DFT results

[HSE12s] MnNi2Zn (I4/mmm), (100) slab, 3.7 Å thick: largest atomic spin magnetic moment = 4.339 μB
[HSE] Li3UO4 (I4/mmm), (100) slab, 4.4 Å thick: largest atomic spin magnetic moment = 1.083 μB